| compound | space group | system | method | result |
|---|---|---|---|---|
| Hg1 Mg2 Te3 | I-4m2, #119 | - | r2SCAN+rVV10 | bulk elastic modulus 40 GPa |
| Sr2Ga2O5 | Pbca | (101) surface | r²SCAN | E_surf 1.17 J m⁻² |
| O5 Si2 Tl2 | Pbcn, #60 | - | HSE06 | theoretical band gap 3.20 eV |
| Tl3InSe3 | P-1 | - | r2SCAN+rVV10 | theoretical smallest direct gap 1.18 eV |
| B1 C2 Y2(110) | I4/mmm, #139 | - | PBEsol | work function Φ 2.77 eV |
| B5 Be1 Sc3 | P-62m, #189 | - | r²SCAN | formation energy per atom -0.72 eV per atom |
| Na4Sr(CN2)3 | Im-3m | - | r²SCAN | formation energy per atom -0.68 eV per atom |
| Sc3ZnB5 | Cmcm | - | PBEsol | G-modulus 141 GPa; Young's modulus 328 GPa |